Task: estimate the r2SCAN result for Cu2FeGaS4 [P21].
Answer: volume 18.4 Å³ per atom

Task: estimate the r2SCAN result for triclinic MnAl2Sn [P-1, triclinic].
Answer: volume 19.4 Å³ per atom

Q: What does r2SCAN give for hexagonal Re4FeAlB2 [P-6m2, hexagonal]?
A: The density is 13.99 g/cm³, the energy above competing phases is 338 meV/atom, the cohesive energy is 6.32 eV/atom and the states at Fermi level is 0.60 per eV per atom.

Task: estimate the r2SCAN result for orthorhombic CaFeIn [Cmmm, orthorhombic].
Answer: formation energy -0.28 eV per atom